- formation of CH<sub>3</sub>N(CH<sub>3</sub>)SiH<sub>2</sub>SiHF<sub>2</sub> from SiH<sub>3</sub>N(CH<sub>3</sub>)<sub>2</sub> and SiF<sub>2</sub> via gas-phase insertion: transition-state theory with Eckart tunneling on CCSD(T)//ωB97X-D3(BJ) (remark: the same calculation in ωB97M-V missed its lab check on rates; may be far slower at low pressure) log10 of the high-pressure-limit rate constant (cm³ molecule⁻¹ s⁻¹) at 100 °C -25.3, log10 of the high-pressure-limit rate constant (cm³ molecule⁻¹ s⁻¹) at 200 °C -23.1, log10 of the high-pressure-limit rate constant (cm³ molecule⁻¹ s⁻¹) at 300 °C -21.6, log10 of the high-pressure-limit rate constant (cm³ molecule⁻¹ s⁻¹) at 400 °C -20.6